First-principles data

When a (100)-oriented MnSc2S4 surface (Fd-3m, No. 227) (outermost layer a half-occupied layer of Mn, subsurface Sc2S4, from the bulk band edges) is calculated with HSE06, the ionization energy is 6.31 eV.
When the (10-10) surface of SiP2O7 (P63/m) (ending in 2 O (out of P2O3) over P2O (out of P2O3) and 2 O, from the bulk band edges) is calculated with r2SCAN, the ionization energy is 11.86 eV.
When the (001) surface of K2AgTaS4 (Fddd) (ending in K over 2 S, from the bulk band edges) is calculated with HSE06, the ionization energy is 5.49 eV.
When a (101)-oriented Cs4PbO4 surface (P21/c, No. 14) (outermost layer 2 O, subsurface O, from the bulk band edges) is calculated with r2SCAN+rVV10, the ionization energy is 3.80 eV.
When a (-121)-oriented Cs(C2HO4)(C2H2O4)·2H2O surface (P-1, No. 2) (outermost layer O, subsurface O and H, from the bulk band edges) is calculated with HSE06, the ionization energy is 7.77 eV.
We ran HSE06 on a (100)-oriented Ca4AsNSe surface (I4mm, No. 107) (outermost layer Ca4AsNSe, subsurface Ca4AsNSe, from the bulk band edges) and found that its ionization energy is 3.73 eV.
We ran HSE06 on the (100) surface plane of palladium phosphide sulfide (PdPS) (Pbcn, No. 60) (outermost layer S, subsurface Pd, from the bulk band edges) and found that its ionization energy is 6.22 eV.
We ran r2SCAN+rVV10 on the (100) surface plane of lead sulphide (PbS) (Pnma, No. 62) (outermost layer S, subsurface Pb, from the bulk band edges) and found that its ionization energy is 5.10 eV. Experimentally, PbS (Fm-3m) has an ionisation energy of 5 eV (photoemission threshold).
We ran HSE06 on a (100)-oriented La3CrN5 surface (I4/mcm, No. 140) (outermost layer La, subsurface 2 N, from the bulk band edges) (remark: The ionisation energy lies outside the usual range, so it may be wrong) and found that its ionization energy is 2.01 eV.
We ran r2SCAN on a (001)-oriented La3NbO7 surface (Cmcm, No. 63) (outermost layer La2O3, subsurface 2 O, from the bulk band edges) and found that its ionization energy is 4.27 eV.
We ran HSE06 on the (010) surface of La8Cu3O16 (P1) (ending in 2 O over La, from the bulk band edges) and found that its ionization energy is 5.30 eV.
When the (101) surface of Ni2W(CN)8 (I4/mcm) (ending in C over C (out of CN), N (out of CN) and N, from the bulk band edges) is calculated with HSE06, the ionization energy is 5.16 eV.
We ran r2SCAN on the (010) surface of Mn2GeS4 (Pnma) (ending in half a plane of Mn over S, from the bulk band edges) and found that its ionization energy is 5.04 eV.
We ran HSE06 on a (110)-oriented zinc aluminate spinel surface (outermost layer a half-occupied layer of Al, subsurface O, from the bulk band edges) and found that its ionization energy is 7.40 eV.
We ran HSE06 on a (210)-oriented LiCaSb surface (Pnma, No. 62) (outermost layer Sb, subsurface Ca, from the bulk band edges) and found that its ionization energy is 4.11 eV.
When the (001) surface of MoO3-II (P21/m) (ending in O over Mo, from the bulk band edges) is calculated with HSE06, the ionization energy is 9.61 eV. When MoO3 (Pnma) is measured, the ionisation energy is 9.5 eV.
When a (110)-oriented AgInSeS surface (I212121, No. 24) (outermost layer S, subsurface AgIn, from the bulk band edges) is calculated with HSE06, the ionization energy is 6.20 eV.
When a (101)-oriented stannite-type Cu2HgGeS4 surface (outermost layer a half-occupied layer of Hg, subsurface S, from the bulk band edges) is calculated with HSE06, the ionization energy is 5.49 eV.
We ran HSE06 on a (11-20)-oriented rhombohedral iron trifluoride surface (R-3c, No. 167) (outermost layer 2 F, subsurface F, from the bulk band edges) and found that its ionization energy is 12.14 eV.
We ran r2SCAN+rVV10 on a (001)-oriented K2PtTe2 surface (Immm, No. 71) (outermost layer K, subsurface PtTe2, from the bulk band edges) and found that its ionization energy is 2.46 eV.
We ran r2SCAN+rVV10 on a (10-11)-oriented Sr3Mg2Cu2Sb4 surface (P-3m1, No. 164) (outermost layer Cu, subsurface Sb, Sr, Mg and Sb, from the bulk band edges) and found that its ionization energy is 3.44 eV.
When a (3-10)-oriented Nd4PdO7 surface (P-1, No. 2) (outermost layer O, subsurface Nd3O5 (out of Nd6Pd2O10), Nd and O, from the bulk band edges) is calculated with r2SCAN (remark: 4f levels left out), the ionization energy is 4.48 eV.
When a (10-12)-oriented hexagonal strontium nickelate surface (P63/mmc, No. 194) (outermost layer 2 O, subsurface SrO, from the bulk band edges) is calculated with HSE06, the ionization energy is 7.44 eV.
We ran HSE06 on the (001) surface plane of lanthanum scandium borate (LaSc3(BO3)4) (C2/c, No. 15) (outermost layer O, subsurface O and B, from the bulk band edges) and found that its ionization energy is 7.90 eV.
We ran HSE06 on a (001)-oriented C4H14Br4N2Pb surface (P-1, No. 2) (outermost layer 2 H, subsurface 2 H and N, from the bulk band edges) and found that its ionization energy is 5.54 eV.
When a (100)-oriented CaSnO2S surface (P4mm, No. 99) (outermost layer a half-occupied layer of SnOS, subsurface CaO, from the bulk band edges) is calculated with r2SCAN, the ionization energy is 6.19 eV.
When a (110)-oriented KAuS5 surface (Ibam, No. 72) (outermost layer 2 S, subsurface a half-occupied layer of K and S, from the bulk band edges) is calculated with r2SCAN, the ionization energy is 5.15 eV.
When the (10-11) surface of 51R-SiC (R3m) (ending in SiC over SiC, SiC, SiC and Si9C9, from the bulk band edges) is calculated with HSE06, the ionization energy is 6.30 eV. Measurements on SiC (cubic, F-43m) find an ionisation energy of 7 eV (photoemission threshold).
When the (102) surface of chalcopyrite AgAlS2 (I-42d) (ending in S over Ag2Al2S2, from the bulk band edges) is calculated with HSE06, the ionization energy is 6.93 eV.
When the (0001) surface plane of SVAP (Sr5V3O12F) (P63/m, No. 176) (outermost layer a half-occupied layer of Sr, subsurface 3 O, from the bulk band edges) is calculated with r2SCAN, the ionization energy is 6.15 eV.
When the (10-10) surface of CaAs2O6 (P-31m) (ending in half a plane of CaO2 over As, from the bulk band edges) is calculated with r2SCAN, the ionization energy is 7.28 eV.
When the (110) surface of CuAlGeS4 (I-4) (ending in half a plane of GeS2 over CuAlS2, from the bulk band edges) is calculated with r2SCAN, the ionization energy is 6.10 eV.